Compound; System; Functional; Remark; Result
amorphous gallium-zinc oxide (2:1 Ga:Zn); O atom (bonded to 2 Ga and 1 Zn at 1.81 to 1.92 Å), defect-free, melt-quenched sample 7; r²SCAN; "such values missed their lab check; a learned potential made the glass"; "¹⁷O quadrupolar coupling constant C_Q 5.95 MHz; EFG tensor asymmetry 0.31"
In-Ga-Zn oxide (amorphous, 1:3:2 metal atomic ratio); "O atom (bonded to 2 Ga and 1 Zn; 3.11 Å from the defect) at an O vacancy with one H 3.9 Å away (charge -1; as H on metal; the missing O was bonded to 1 Ga and 3 Zn; the metals nearest to the vacant site are Ga at 1.6 Å, Zn at 1.6 Å, Ga at 2.0 Å, Ga at 3.2 Å and Ga at 3.3 Å)"; LAK on r2SCAN geometries; "such values missed their lab check; a learned potential made the glass; it may ionize in a larger cell; metals trap two of the electrons, and in HSE06 such forms are almost never as stable as charge +1"; ¹⁷O quadrupolar coupling constant C_Q -3.39 MHz
In-Ga-Zn oxide (amorphous, 1:1:2 metal atomic ratio); "O atom (bonded to 3 In and 1 Zn; 3.76 Å from the defect) at an O vacancy (charge +2; the missing O was bonded to 1 In, 1 Ga and 1 Zn; nearest metals In at 2.2 Å, Ga at 2.3 Å, Zn at 2.4 Å, Zn at 3.2 Å and Zn at 3.3 Å)"; r²SCAN; "such values missed their lab check; a learned potential made the glass"; "¹⁷O quadrupolar coupling constant C_Q 3.34 MHz; EFG tensor asymmetry 0.47"
amorphous indium-gallium oxide (1:2 In:Ga); "O atom (bonded to 1 In and 2 Ga; 2.83 Å from the defect) at interstitial H (charge +1; as a hydroxyl; nearest metals Ga at 2.4 Å, In at 2.6 Å, In at 2.7 Å, In at 2.9 Å and Ga at 3.1 Å)"; LAK on r2SCAN geometries; "such values missed their lab check; a learned potential made the glass; the sign means little, as η is near 1"; ¹⁷O quadrupolar coupling constant C_Q -4.23 MHz
In-Ga-Zn oxide (amorphous, 2:1:2 metal atomic ratio); O atom (bonded to 2 In and 1 Zn at 1.98 to 2.09 Å), defect-free, melt-quenched sample 7; r²SCAN; "such values missed their lab check; a learned potential made the glass"; "¹⁷O quadrupolar coupling constant C_Q 4.27 MHz; EFG tensor asymmetry 0.45"
amorphous indium-zinc oxide (5:1 In:Zn); O atom (bonded to 4 In at 2.11 to 2.46 Å), defect-free, melt-quenched sample 3; r²SCAN; "such values missed their lab check; a learned potential made the glass"; "¹⁷O quadrupolar coupling constant C_Q 3.43 MHz; EFG tensor asymmetry 0.23"
In-Ga-Zn oxide (amorphous, 2:3:1 metal atomic ratio); O atom (bonded to 1 In and 2 Ga at 1.88 to 2.21 Å), defect-free, melt-quenched sample 3; HSE06 on r2SCAN geometries; "such values missed their lab check; a learned potential made the glass"; ¹⁷O quadrupolar coupling constant C_Q 4.00 MHz
amorphous gallium-zinc oxide (5:1 Ga:Zn); "O atom (bonded to 2 Ga and 1 Zn; 3.93 Å from the defect) at an O vacancy holding one H (charge +1; as H on metal; the missing O was bonded to 3 Ga; nearest metals Ga at 1.9 Å, Ga at 2.0 Å, Ga at 2.1 Å, Ga at 3.0 Å and Ga at 3.5 Å)"; LAK on r2SCAN geometries; "such values missed their lab check; a learned potential made the glass; the sign means little, as η is near 1"; ¹⁷O quadrupolar coupling constant C_Q -4.21 MHz
amorphous indium-zinc oxide (1:1 In:Zn); "O atom (bonded to 1 In and 2 Zn; 3.40 Å from the defect) at an O vacancy with one H 4.2 Å away (charge +1; as H on metal; the missing O was bonded to 3 In and 1 Zn; the metals nearest to the vacant site are In at 2.0 Å, In at 2.3 Å, In at 2.5 Å, Zn at 2.6 Å and Zn at 2.6 Å)"; r²SCAN; "such values missed their lab check; a learned potential made the glass"; "¹⁷O quadrupolar coupling constant C_Q 3.26 MHz; EFG tensor asymmetry 0.19"
In-Ga-Zn oxide (amorphous, 2:1:1 metal atomic ratio); "O atom (bonded to 3 In; 3.58 Å from the defect) at an O vacancy with one H 3.7 Å away (charge -1; as H on metal; the missing O was bonded to 1 In, 1 Ga and 1 Zn; the metals nearest to the vacant site are In at 2.2 Å, In at 2.6 Å, Ga at 3.3 Å, Zn at 3.6 Å and Ga at 3.8 Å)"; HSE06 on r2SCAN geometries; "such values missed their lab check; a learned potential made the glass; it may ionize in a larger cell; metals trap two of the electrons, and in HSE06 such forms are almost never as stable as charge +1; includes a lasting rearrangement of the glass"; ¹⁷O quadrupolar coupling constant C_Q 6.16 MHz
amorphous In-Ga-Zn oxide (In:Ga:Zn = 1:2:1); "O atom (bonded to 1 In, 1 Ga and 1 Zn; 3.72 Å from the defect) at interstitial H (charge -1; as H on metal; nearest metals Ga at 1.7 Å, In at 2.1 Å, Zn at 3.5 Å, Ga at 3.6 Å and Ga at 3.8 Å)"; LAK on r2SCAN geometries; "such values missed their lab check; a learned potential made the glass; usually not the lowest form at this charge; includes a lasting rearrangement of the glass"; ¹⁷O quadrupolar coupling constant C_Q 3.52 MHz
amorphous gallium-zinc oxide (1:5 Ga:Zn); "O atom (bonded to 1 Ga and 2 Zn; 2.96 Å from the defect) at an O vacancy holding one H (charge +1; as H on metal; the missing O was bonded to 1 Ga and 3 Zn; nearest metals Ga at 1.7 Å, Zn at 2.0 Å, Zn at 2.3 Å, Zn at 2.4 Å and Zn at 3.4 Å)"; HSE06 on r2SCAN geometries; "such values missed their lab check; a learned potential made the glass"; ¹⁷O quadrupolar coupling constant C_Q 4.10 MHz